Calculated properties

Calculations on Sb_Ge in tetragonal Cd1 Ge1 Na2 Se4 in I-4 (1 in 4) with GGA-PBEsol yield a net spin magnetization integrated over the cell of 0.926 μB and a largest local spin magnetic moment μ_spin of 0.127 μB.

With MS-B86bl, we obtain for neutral Al_Ir in orthorhombic Al2 Cu1 Ir1 in Cmme (32-atom cell) a density of states within about 0.4 eV of the Fermi energy of 0.237 states/eV per atom.

With HSE, we obtain for Zn_Ga (site 3 of 6) in trigonal Ga6 P5 Sb1 in P3m1 (1 in 18) a substitution energy of 0.5 eV.

With HSEsol, we obtain for Ru_Fe (site 1 of 6) in tetragonal Fe6 Ni1 Pd1 Pt2 in P4mm (16.7% Ru) a density of states within about 0.4 eV of the Fermi energy of 0.371 states/eV per atom, a spin polarisation of the electronic states near the Fermi level of -18.66 %, a net spin magnetization integrated over the cell of 17.71 μB and a largest local spin magnetic moment μ_spin of 3.486 μB.

Calculations on Mo_Co in cubic Laves phase TiCo2 (1 in 16) with r²SCAN yield a density of states within about 0.4 eV of the Fermi energy of 1.286 states/eV per atom.

Calculations on Ga_Hg (site 2 of 2) in trigonal Cd4 Hg2 Se5 Te1 in P3m1 (1 in 6) with r²SCAN yield a lattice parameter a of 4.407 Å, a cell length c of 21.41 Å, a mean dopant-site bond length (CN = 4) of 2.462 Å and an atomic volume change ΔΩ/Ω0 of -0.431 %.

Calculations on a (11-20) film of VGaO2 (about 8 Å thick (on the ordered crystal's own axes)) with GGA-PBEsol yield a lattice parameter a of 4.776 Å, a lattice parameter b of 6.706 Å, a nearest-neighbor distance averaged over all atoms of 1.950 Å and a vertical height h between the lowest and highest atoms of 7.023 Å.

Calculations on Sn_In in orthorhombic Bi5 In1 La2 in Cmmm (1 in 4) with GGA-PBEsol yield a substitution energy of -0.1 eV.